Computed values

La3CaSi8 (No. 115) | r2SCAN+rVV10 | Vzz(La): -1.93 10²¹ V/m² | asymmetry parameter of the electric field gradient at the lanthanum site: 0.00 | highest zero-field ¹³⁹La quadrupole resonance frequency: 2.06 MHz | ¹³⁹La QCC: 9.64 MHz